{"compound": "(101)-oriented α-cristobalite SiO2 with a single-silanol surface concentration of 4.9 × 10¹⁴ cm⁻²", "system": "surface Si atom (bonded to 3 O, and to Si of the adsorbate; 1.4 Å below the adsorbate-free surface's top heavy atom) beside reacted SiCl2 (turned into Cl2HOSi (with OH from the slab, on Si)), θ = 0.61 nm⁻²", "method": "HSE06 ΔSCF on r²SCAN+rVV10 geometries", "remark": "its lab check passed, but had no case like this; other products may be lower", "core-level Si 2p3/2 binding energy (from the vacuum level of the adsorbate-free surface, calibrated to one measured line) [eV]": 107.98, "core-level Si 2p3/2 binding-energy shift (relative to the substrate's own line) [eV]": -0.71}
{"compound": "gas-phase reaction AsEt3 + NH3 → AsEt2(NH2) + C2H6", "method": "transition-state theory on r²SCAN-D4//PBE0-D3(BJ)", "remark": "not checked against measurements; the barrier from the reactants' complex may be much higher", "log10 of the rate per molecule in s⁻¹ under 100 Pa of the co-reactant (200 °C)": -24.5, "log10 of the rate per molecule in s⁻¹ under 100 Pa of the co-reactant (300 °C)": -19.8, "log10 of the rate per molecule in s⁻¹ under 100 Pa of the co-reactant (400 °C)": -16.4}
{"compound": "gas-phase electron-impact dissociative ionization e + YH3 → YH2⁺ + H + 2e", "method": "r²SCAN-D4//ωB97X-D3(BJ)", "remark": "not checked against measurements", "thermochemical threshold energy at 0 K [eV]": 9.16}
{"compound": "clean Si(001)-2×1", "system": "band of the Ge-Si stretch of SiH2 bonded to Ge and Si (mixed with the rock of SiH2 bonded to Ge and Si; rock of SiH3 bonded to Si; 2 modes per cell) at the reacting site after the step Si2H6(g) → Si2H5* + H* (at neighbouring atoms of two dimers in one row (bare Si and bare Ge)), 2.4 nm² cell", "method": "r²SCAN+rVV10", "remark": "the product may have lower forms", "harmonic wavenumber (intensity-weighted mean) [cm-1]": 334, "harmonic wavenumber with D in place of H [cm-1]": 288}
{"compound": "clean NiSi(010) slab (Miller indices referred to the Pnma cell with b shortest)", "system": "surface Ni atom (bonded to H and 5 Si, and to Si of the adsorbate; 0.2 Å above the adsorbate-free surface's top heavy atom) beside intact adsorbed SiH3, θ = 0.89 nm⁻²", "method": "RPBE ΔSCF on r²SCAN+rVV10 geometries", "remark": "its lab check passed, but had no case like this; the thin slab distorts; the surface is metastable, as it has a lower form; at best metastable, as a reacted form is lower", "core-level Ni 2p3/2 binding-energy shift (relative to the substrate's own line) [eV]": -0.53}
{"compound": "alpha-aluminum oxide", "space_group": "R-3c", "system": "Vac_O center, total magnetic moment 0 μB for q = 0 and 1 μB for q = -1", "method": "HSE06", "remark": "one charge is never the lowest (negative U)", "mass-weighted displacement ΔQ between the charge states (0/-1) [amu^½ Å]": 3.13, "largest displacement of an atom between the charge states (0/-1) [Å]": 0.47}
{"compound": "wurtzite-type Al0.83Sc0.17N with yttrium substituted on 12.5% of the cation sites", "system": "zero stress, one Al34Sc8Y6N48 special quasirandom structure (SQS)", "method": "LDA", "remark": "the same calculation in r2SCAN+rVV10 missed its lab check", "optical permittivity perpendicular to c": 5.35, "optical permittivity along c": 5.59}
{"compound": "pristine Ru(0001)", "system": "reaction HfCp2Me2 → C12H15Hf* + H* (by C-H scission; HfCp2Me2 = bis(cyclopentadienyl)dimethylhafnium) at a full inhibitor layer of pyridine (bound by pyridine → pyridine*; 2.5 per nm²), less one molecule per cell,, at a gas pressure of 10 Pa, in a 1.57 nm² simulation cell", "method": "transition-state theory on rev-vdW-DF2//r²SCAN+rVV10", "remark": "not checked against measurements; with estimated vibrations", "log10 of the net rate per site in s⁻¹, ignoring competing reactions (150 °C)": 4.1, "log10 of the net rate per site in s⁻¹, ignoring competing reactions (250 °C)": 4.1, "log10 of the net rate per site in s⁻¹, ignoring competing reactions (350 °C)": 4.0}
{"compound": "reaction Mo(C6H6)2* → Mo(cyclo[CCHCHCHCHCH])(C6H6)* + H* on Mo(110) precovered with 11.4 O per nm²", "system": "supercell area of 1.75 nm²", "method": "RPBE//rev-vdW-DF2", "remark": "the layer rearranges into a higher form than its reference, and a lower one may exist; the layer has a lower arrangement that the search missed; the barrier may be too high, as the path starts above the reactants' lowest state", "reverse activation barrier from the separately adsorbed products [eV]": 1.52}
{"compound": "InGaZnO4", "space_group": "P2/m", "system": "Al on Ga's site next to a vacancy of In, Ga and Zn ordered in rows, charge -3, on the In site with 6 O at 2.15 to 2.21 Å, atom: In with 6 O at 2.06 to 2.34 Å, 3.2 Å from the defect", "method": "r2SCAN", "Bader charge of In (ground state) [e]": 1.93, "change in the Bader charge of In (from the perfect crystal) [e]": -0.01}
{"compound": "sinoite (disilicon dinitride oxide)", "system": "Al_Si–H_i complex, charge +1, spin 1/2, about C1 symmetry, nucleus: O with 2 Si at 1.60 to 1.64 Å, 2.64 Å from the atom with the most spin", "method": "DD-PBE0 on HSE06 geometries", "isotropic ¹⁷O hyperfine coupling a [MHz]": -12.5, "axial ¹⁷O hyperfine coupling b (A∥ = a + 2b) [MHz]": -5.08, "quadrupole coupling eQVzz/h of ¹⁷O [MHz]": -5.14, "net spin on the atom (in its Voronoi cell) [electrons]": 0.026}
{"compound": "near-interface Si dangling bond (back bonds: 2 Si, 1 O) in HfO2 on Si(001)", "system": "0.4 Å into the Si from interface 1, the upper (001) face of Si against HfO2, total charge 0, reaction: Si• + H2O → Si-OH + H", "method": "HSE06", "remark": "one path at one site in one model; the released atom ends up bonded, not free; an end point may not be fully relaxed; the path dips below its start; not checked against measurements", "reaction energy (final less initial state) [eV]": -0.29}
{"compound": "a 5-layer stack of WSe2 in AbA BcB AbA BcB CbC stacking", "system": "sites lettered from the bottom, anions in capitals", "method": "LDA", "remark": "not checked against measurements", "valence band maximum relative to the vacuum above [eV]": -5.091, "conduction band minimum relative to the vacuum above [eV]": -4.117}
{"compound": "gas-phase dissociative electron attachment e⁻ + BH2(NMe3) → BH(NMe3) + H⁻", "method": "PBE0-D3(BJ)//ωB97X-D3(BJ)", "remark": "not checked against measurements; a ground state's spin is unsure", "thermochemical threshold energy at 0 K [eV]": 3.68}
{"compound": "aqueous reaction Si(NH2)2F-NH2 + HF + H3O⁺ (Si–N cleavage, silicon nitride cluster model)", "system": "3 more waters included explicitly, 1 mol dm⁻³ etchant with its components already associated, proceeds associatively", "method": "r²SCAN-D4/SMD//B3LYP-D4", "remark": "this method missed its lab check", "Gibbs energy of the fourth intermediate relative to the separated reactants (adduct, 25 °C) [kJ/mol]": -116.8, "Gibbs energy of the third transition state relative to the separated reactants (3 H transfers, 25 °C) [kJ/mol]": -115.5, "Gibbs energy of the fifth intermediate relative to the separated reactants (adduct, 25 °C) [kJ/mol]": -179.8, "Gibbs energy of the fourth transition state relative to the separated reactants (Si-N breaks, 25 °C) [kJ/mol]": -127.3, "Gibbs energy of the product complex relative to the separated reactants (25 °C) [kJ/mol]": -197.5}
{"compound": "sublimation reaction 1/2 W2Br8S2(s) = WBr4S(g)", "system": "molecular solid, space group: P21/c, formula units per primitive cell: 2", "method": "rev-vdW-DF2", "remark": "this method missed its lab check on differences between like compounds; this functional's sublimation energies depend on the pseudopotentials", "static sublimation energy (no vibrations) [kJ/mol]": 105.2, "sublimation enthalpy at 298 K [kJ/mol]": 100.3}